According to DFT (r2SCAN), the (111) face of CuBC4N4 in P-43m, #215 (remark: may be polar) has a surface energy of 0.4 J m-2.

According to r2SCAN+rVV10, the (140) face of Y3Ni4Zn2 in Amm2, #38 (non-spin-polarized) has a surface energy of 1.6 J m-2.

At the DFT (r2SCAN) level, the (10-14) face of HfZr2Co9 in R-3m, #166 shows a surface energy of 2.4 J m-2.

According to r2SCAN+rVV10, the (0001) face of GeAs2S6 in R3, #146 has a surface energy of 0.1 J m-2.

According to r2SCAN+rVV10, the (101) surface of InGe2Te3 in Immm has a surface energy of 0.4 J m-2.

At the r2SCAN+rVV10 level, the (100) face of TeSe2 in C2, #5 shows a surface energy of 0.2 J m-2.

According to DFT (r2SCAN), the (112) surface of Fe5Pd7 in P4/mmm has a surface energy of 1.8 J m-2.

According to DFT (r2SCAN), the (010) face of wurtzite-stannite Cu2MnSiS4 has a surface energy of 0.3 J m-2.

At the DFT-PBEsol level, the (101) face of Tm2CoIn8 in P4/mmm, #123 (non-spin-polarized) shows a surface energy of 1.0 J m-2.

According to DFT (r2SCAN), the (111) face of Zr3TlN in Pm-3m, #221 has a surface energy of 1.6 J m-2.

At the DFT (r2SCAN) level, the (100) face of SrMo3O10 in P21/c, #14 shows a surface energy of 0.2 J m-2.

According to DFT (r2SCAN), the (111) face of CrB-type ScSi in Cmcm, #63 has a surface energy of 1.3 J m-2.